Calculated properties

We ran PBEsol on Ag2SiSe3 (Cmc21, no. 36) (remark: doubtful) and found that its mean electronic relative permittivity is 9.633 and its long-wavelength refractive index (mean over directions) is 3.104.
When CaCdBr2 (R-3m) is calculated with LDA, the mean electronic relative permittivity is 5.151, the long-wavelength refractive index (mean over directions) is 2.270 and the birefringence (extraordinary less ordinary index) is -0.376.
When In3Ga2Al2N7 (I-4m2, no. 119) is calculated with PBEsol (remark: doubtful), the mean electronic relative permittivity is 6.907 and the long-wavelength refractive index (mean over directions) is 2.628.
When Ra2AsI (R-3m, no. 166) (uniaxially strained by -3% along [11-20]) is calculated with PBEsol (remark: doubtful), the mean electronic relative permittivity is 6.395 and the long-wavelength refractive index (mean over directions) is 2.529.
We ran AM05 on TeSeO6 (R-3, no. 148) (uniaxially strained by -1.2% along [0001]) and found that its mean electronic relative permittivity is 5.939 and its long-wavelength refractive index (mean over directions) is 2.437.
When Na3Ag2AuF6 (C2/m, no. 12) (-1.6% (001) biaxial strain) is calculated with r2SCAN+D3(BJ)-ATM, the mean electronic relative permittivity is 3.297 and the long-wavelength refractive index (mean over directions) is 1.816.
When KInSe2 (I-4m2, no. 119) is calculated with AK13, the mean electronic relative permittivity is 4.422 and the long-wavelength refractive index (mean over directions) is 2.103.
When Ba4N2FCl (R-3m, no. 166) is calculated with PBEsol (remark: doubtful), the mean electronic relative permittivity is 5.339 and the long-wavelength refractive index (mean over directions) is 2.311.